Calculated properties

| Formula | Symmetry | Method | vt (polycrystal) [km/s] | Debye temperature from elastic wave velocities [K] |
|---|---|---|---|---|
| Si6GeCSn4 | C2 | PET-OMat-S (machine-learned potential) | 2.990 | 347.1 |
| Zr₄SiGe₃ | Pm, No. 6 | PET-MAD-S 1.6 (machine-learned potential) | 3.171 | 395.8 |
| LuInC₃N₆ | R3c, No. 161 | PET-MAD-S 1.6 (machine-learned potential) | 2.545 | 347.1 |
| ScHf₂Zr₂ | C2/m, No. 12 | PET-OMAD-S (machine-learned potential) | 1.783 | 213.3 |
| Mg₃SeO₂ | Cmc2₁, No. 36 | PBEsol | 3.223 | 434.4 |
| RbCdSbBr₂Cl₄ | C2, No. 5 | PBEsol | 1.148 | 118.8 |
| LuSc₃S₄F₄ | I4mm, No. 107 | PBE0+SOC | 3.389 | 466.2 |
| Cu₂CrAlO₄ | C2/m, No. 12 | r²SCAN | 3.658 | 560.1 |
| Sr₄MgCdP₂As₂ | Pm, No. 6 | PBEsol | 2.091 | 231.1 |
| Nd₂Ir₃Pt | R3̄m, No. 166 | MACE-MPA-0 (machine-learned potential) | 1.892 | 236.4 |
| Ga₂AlPSb₂ | Imm2, No. 44 | PBEsol | 2.699 | 302.7 |
| RbKNa2MgZn3P4 | Cm | PBEsol | 2.405 | 283.1 |
| Si₅GeP₈ | Cc, No. 9 | PET-MAD-S 1.6 (machine-learned potential) | 3.704 | 444.9 |
| Zn4AlGa3P4O4 | P1 | MACE-MPA-0 (machine-learned potential) | 2.840 | 377.4 |
| Cd₂HgZnS₄ | Pmm2, No. 25 | PBEsol | 1.917 | 224.7 |
| CSi₉ | Imm2, No. 44 | PBEsol | 5.262 | 665.8 |
| Ba2VS2Se2 | I4/mmm | PBEsol | 2.329 | 265.7 |
| RbCsZn₂AsP | C2/m, No. 12 | PET-MAD-S 1.6 (machine-learned potential) | 2.397 | 259.2 |
| Nb₂Mo₅W | I4/mmm, No. 139 | PET-MAD-S 1.6 (machine-learned potential) | 2.811 | 368.5 |
| Zn2Hg2SSeTe2 | Fmm2 | Stillinger-Weber (force field) | 1.764 | 196.2 |
| Cd₂Hg₂SSeTe₂ | Amm2, No. 38 | PBEsol | 1.408 | 151.5 |
| PbCoCu₂O₄ | P4/mmm, No. 123 | PBEsol | 1.991 | 282.5 |
| CoNi₂Cu₃Sn₆ | R3̄, No. 148 | MACE-MPA-0 (machine-learned potential) | 2.104 | 266.4 |
| Sc₂In₃GaN₆ | C2/m, No. 12 | PBEsol | 3.941 | 576.5 |
| Al₅PAs₄ | I4̄m2, No. 119 | PBEsol | 3.430 | 403.5 |
| Ba₄TeO₃ | Pm3̄m, No. 221 | PBEsol | 2.305 | 251.7 |
| B₂NP | Pmn2₁, No. 31 | PBEsol | 7.944 | 1271 |
| CuAgHgI₄ | I4̄, No. 82 | SevenNet-l3i5 (machine-learned potential) | 0.965 | 95.03 |
| MgZnCdSe2Te | Cm | PET-OMAD-S (machine-learned potential) | 1.842 | 204.0 |
| La₃Au₃Sb₂AsH₃ | R3, No. 146 | PET-MAD-S 1.6 (machine-learned potential) | 1.789 | 218.9 |
| LaCoZnGa₂ | I4̄m2, No. 119 | PBEsol | 2.087 | 266.6 |
| Sc2InAlN4 | Cmmm | LDA | 5.200 | 781.0 |